Calculated properties

Formula & Symmetry & Case & Functional & Remark & Result \\
\hline
a shorted capacitor of wurtzite AlN (0001) between Al(111) electrodes & - & 8 cation planes thick, fcc Al strained to fit the film, abrupt single-domain model & RPBE on r2SCAN+rVV10 geometries & the same calculation in HSE06 missed its lab check; an electrode reconstructed & n-type Schottky barrier with polarisation pointing away from the interface 1.92 eV; conduction-band offset from the electrode Fermi level (P toward the interface) 2.00 eV; p-type SBH (polarization away from the interface) 2.42 eV; hole SBH at the interface on the head side of the polarization vector 2.35 eV \\
amorphous InGaZnO$_{4}$ with a low mass density of 4.75 g cm⁻³ & - & In atom (neighbours O at 2.13, 2.14, 2.17 and 2.33 Å; H at 1.74 Å; nearest metal Zn at 2.87 Å; 1.74 Å from the defect) at interstitial H (charge -1; as H on metal; nearest metals In at 1.7 Å, In at 3.0 Å, Ga at 3.2 Å, In at 3.3 Å and Zn at 3.6 Å) & r2SCAN ΔSCF & not checked against measurements; a learned potential made the glass; usually not the lowest form at this charge; without the cell's charged background, about 0.2 eV higher per unit of positive charge & core-electron binding energy shift ΔCEBE of In 3d from the In mean in the defect-free film -0.36 eV \\
beta-Si$_{3}$N$_{4}$ & P6$_{3}$/m, no. 176 & Sn at the Si position, total magnetization (μB): 1 for q = -1, 0 for q = -2 & DD-r2SCAN & one charge is never the lowest (negative U); it has rearranged away from the named sites; such values missed their lab check & photon energy of vertical emission on electron capture at charge -1, if radiative 0.13 eV; vertical photoionization energy for electron emission from charge state -2 4.29 eV; vertical emission energy for radiative capture of a hole by the defect in charge state -2 2.66 eV; vertical optical transition energy for hole ionization at q = -1 6.82 eV \\
MoOI + I channel of gas-phase MoOI$_{2}$ dissociation & - & - & ωB97M-V//ωB97X-D3(BJ) & not checked against measurements & BDE(0 K) 3.02 eV \\
amorphous oxide of In and Zn in the atomic ratio 2:1 & - & H atom (of a hydroxyl; nearest O at 0.996 and 1.73 Å; its O has Zn at 2.05 Å (which has 4 O), In at 2.21 Å (6 O), Zn at 2.30 Å (5 O)) at interstitial H (charge +1; as a hydroxyl; nearest metals Zn at 2.4 Å, In at 2.7 Å, In at 2.7 Å, Zn at 2.8 Å and In at 2.9 Å) & LAK on r2SCAN geometries & such values missed their lab check, which had only other elements; a learned potential made the glass; includes a lasting rearrangement of the glass & C_Q(²H) 0.202 MHz; asymmetry parameter of the nuclear quadrupole interaction 0.02 \\
Si$_{0.5}$Ge$_{0.5}$(100)-(2×1), with one Cl on each dimer atom & - & etch step Cl2(g) → Cl (held as an anion, near the surface but with no covalent bond to it) + Cl (on the site's own Si and its neighbour Ge), with the surface's Si-Ge parted (the first reaction of Cl2 near the Si-Ge back bond of (*Ge)(*GeCl)(*Si)SiCl), 1.22 nm² surface cell & r2SCAN+rVV10 & this method missed its lab check on barriers; another bond may react more easily; one random arrangement of the alloy & reaction barrier with respect to the adsorbed reactant 0.53 eV; saddle-point energy relative to the separated reactants 0.33 eV; E$_{a}$,rev 0.62 eV; effective activation energy E$_{a}$,eff (largest uphill climb from any state to a later one) 0.53 eV \\
gas-phase reaction [Ga(OMe)]2 → 2 Ga(OMe) & - & - & PBE0-D3(BJ) & not checked against measurements & enthalpy of dissociation at 298 K 119.9 kJ mol⁻¹; entropy change of the reaction at 298 K and 1 bar 174 J/(mol K) \\
amorphous oxide of Ga and Zn in the atomic ratio 1:5 & - & O atom (neighbours Ga at 1.85 Å (which has 4 O), Zn at 1.96 Å (3 O), Zn at 2.09 Å (5 O), Zn at 2.13 Å (4 O); 3.35 Å from the defect) at an O vacancy (charge +1; the missing O was bonded to 4 Zn; nearest metals Zn at 1.8 Å, Zn at 1.9 Å, Zn at 2.0 Å, Zn at 2.4 Å and Zn at 3.1 Å) & LAK on r2SCAN geometries & a learned potential made the glass; this form is never the stable one in HSE06 & s-channel spin population in the atom's projector augmented-wave sphere 0.005 electrons; atomic p spin population (PAW sphere) 0.046 electrons \\
zincite (ZnO) & - & Se at the O position, net charge +2 e & r²SCAN & - & Bader charge of one O atom 1.9 Å from the defect center -1.08 e; Bader charge of one Zn atom 2.4 Å from the defect center 1.18 e; average net Bader charge of 2 zinc atoms at a distance of 2.5 Å from the defect centre 1.19 e; Bader charge of one Zn atom 2.6 Å from the defect center 1.25 e; Bader charge of one O atom 3.1 Å from the defect center -1.26 e; Bader charge of one O atom 3.2 Å from the defect center -1.26 e \\
HfZrO4 & Pc & Si on Hf's site next to a vacancy of O, polar orthorhombic phase, Hf and Zr in alternate (001) planes, charge -2, on the O site with 2 Hf at 2.04 to 2.13 Å and 1 Zr at 2.17 Å, atom: Hf with 6 O at 2.05 to 2.42 Å and 1 Si at 2.89 Å, 2.1 Å from the defect & PBEsol ΔSCF on r2SCAN geometries & such values missed their lab check, which had only other elements; the frozen core may make Hf's shifts 10 to 20% too large & ΔE$_{B}$(Hf 4f) relative to the perfect crystal -0.85 eV \\
SiMe3(NHSiMe3) adsorbed on bare RuO2(110) & - & molecular adsorption, coverage 0.85 nm⁻² & r2SCAN+rVV10 & the slab's magnetism is unchecked; the slab's magnetism is probably much exaggerated & adsorption-induced deformation energy of the surface 0.24 eV; adsorbate deformation energy 0.74 eV; interaction energy of the strained adsorbate and surface in the distortion/interaction analysis -3.33 eV; E$_{c}$^nl contribution to E$_{ads}$ -0.93 eV \\
clean (111) facet of Pt & - & reaction Mo(NMe2)4 → C8H23MoN4* + H* (by C-H scission; Mo(NMe2)4 = tetrakis(dimethylamido)molybdenum), 1.07 nm² supercell & RPBE//r2SCAN+rVV10 & r2SCAN+rVV10 missed its lab check on barriers & energy barrier with respect to the adsorbed state 0.85 eV \\
bare Al(111) & - & recoil ejection of Al from the surface, kick along the outward normal to the Al atom, which has 9 Al-Al bonds to the surface and is outermost, 0.83 nm² cell at 0 K, one trajectory after a recoil of 4.55 eV & r2SCAN molecular dynamics & - & upward displacement of the Al atom at 9.26 fs 0.52 angstrom; upward displacement of the Al atom at 19.23 fs 1.06 angstrom; upward displacement of the Al atom at 28.04 fs 1.51 angstrom; upward displacement of the Al atom at 39.44 fs 2.04 angstrom; upward displacement of the Al atom at 52.13 fs 2.58 angstrom; upward displacement of the Al atom at 64.18 fs 3.02 angstrom \\
the gas-phase protolysis HfF4 + N2H4 → Hf(NH2NH)F3 + HF & - & - & ωB97X-D3(BJ) & - & Hf–F interatomic distance for the bond that reacts in the first reactant 1.90 angstrom; BO_Mayer(Hf–F) of the reacting bond in reactant 1 0.98; Hirshfeld charge q_Hf in reactant 1 1.07 e; separation between the H and N atoms of the second reactant's reacting bond 1.02 angstrom; Mayer bond order of the second reactant's reacting hydrogen–nitrogen bond 0.99 \\
bare Co(0001) & - & ordered monolayer of the alcohol C4H10O (R-OH → RO* + ½ H2, R = butyl), 4.76 molecules per nm², 1 per cell & optB88-vdW on rev-vdW-DF2 geometries & this kind of calculation missed its lab check; such changes were mostly too negative; noisy by about 0.05 eV & work function shift ΔΦ on coating -2.06 eV \\
NCO⁻ formation from gaseous ZrCl$_{3}$(NCO) by electron-induced ion-pair dissociation, leaving ZrCl$_{3}$⁺ & - & - & PBE0-D3(BJ)//ωB97X-D3(BJ) & not checked against measurements & thermochemical threshold at 0 K 9.40 eV \\